Computed values

Formula, Case, Theory, Remark, Result
a-InZnO (In:Zn = 1:1), "O atom (bonded to 4 In at 2.11 to 2.32 Å), sample 3, generated by quenching, no defect introduced", r2SCAN with semicore states, such values missed their lab check; a learned potential made the glass, ¹⁷O QCC (C_Q) -1.95 MHz
intermediate in the aqueous oxidation of the Ge-H bond of GeH(SiH3)F-H (a cluster model of SiGe) by peracetic acid, "3 further explicit waters, etchant at 1 mol/L, multistep oxidation; at this point: adduct", B3LYP-D4/C-PCM, -, interatomic distance r(Ge-H) for the bond to the departing group 1.529 Å; new Ge–O bond length 2.377 Å; angle between the newly formed bond and the leaving-group bond 82 °
reaction Rh(acac)(CO)2* + O* → Rh(acac)(CO)* + CO2* on Rh(211), acac: acetylacetonate, r2SCAN+rVV10//rev-vdW-DF2, "the same calculation in rev-vdW-DF2 missed its lab check; the path may rise further; only an estimate, as no saddle converged; the slab's lower magnetic state isn't used", E_a relative to separately adsorbed reactants 1.99 eV
AlN(10-10) (clean surface), "etch step CH2F2(g) → CH2 (on 1 N) + 2 F (each on 1 Al) (CH2F2 breaking its C-F bond), lateral cell size: 0.93 nm²", RPBE//r2SCAN+rVV10, not checked against measurements, E(TS) − E(adsorbed reactants) 0.64 eV; ΔE_TS vs. isolated reactants 0.48 eV; back-reaction barrier 5.21 eV
isolated neutral K–Cd diatomic system, "lowest state found, E(AB) − E(A) − E(B)", scalar-relativistic MP2, not checked against measurements, two-body interaction energy at 1.3 Å separation 44.38 eV; two-body interaction energy at 1.4 Å separation 31.11 eV; two-body interaction energy at 1.5 Å separation 22.09 eV; two-body interaction energy at 1.6 Å separation 15.92 eV; two-body interaction energy at 1.8 Å separation 8.697 eV; two-body interaction energy at 2 Å separation 4.964 eV
polar orthorhombic (Pca21) ZrO2 with Y on 6.25% of the cation sites and Nb on 6.25% of the cation sites, "clamped to the polar phase's (001) plane at 0% biaxial strain, in its own lowest orientation, one quasi-random Zr28Y2Nb2O64 cell", r²SCAN, not checked against measurements, "pseudocubic lattice parameter, shortest axis 5.080 Å; intermediate pseudocubic lattice parameter 5.107 Å; longest pseudocubic lattice parameter 5.293 Å"
Ti in place of one Al atom in the top plane of the Al-terminated γ-TiAl(110) surface, indices of the four-atom cell, BEEF-vdW on rescaled rev-vdW-DF2 geometries, the same calculation in rev-vdW-DF2 missed its lab check on pure metals, E_f(Ti_Al) with respect to solid Ti and Al 0.94 eV; segregation energy relative to the equivalent site 5.5 Å below the surface (negative if this site is favored) -0.01 eV
neutral complex [Si(C2H5O2)(OH)3] in water, "tetrahedral, singlet, ligand bound by 1 alcohol O, protonated at alcohol O; ligand, in any protonation state: ethylene glycol", ωB97M-V/SMD//B3LYP-D4 with no outer waters, -, Wiberg bond order from Si to the ligand's alcohol O 0.73; minimum Si–OH Wiberg bond order 0.75; largest Si–hydroxide Wiberg bond order 0.76